Computed values

formula	space group	case	theory	remark	result
monoclinic ZrO2	P2_1/c	Ir_Zr, charge 0, spin 1/2, about C1 symmetry, nucleus: Zr with 7 O at 2.06 to 2.32 Å, 3.36 Å from the atom with the most spin	DD-PBE0 on HSE06 geometries	not checked against measurements	CQ(⁹¹Zr) -25.0 MHz
hafnium zirconium oxide (HfZrO4)	Pc	(Si_Hf–Si_Hf) defect complex, polar orthorhombic phase, Hf and Zr in alternate (001) planes, charge +1, spin 1/2, about C1 symmetry, nucleus: Zr with 7 O at 2.04 to 2.33 Å, 2.33 Å from the atom with the most spin	DD-PBE0 on HSE06 geometries	a lower, rearranged state exists	CQ(⁹¹Zr) -36.3 MHz; Voronoi atomic spin population ρ -0.006 electrons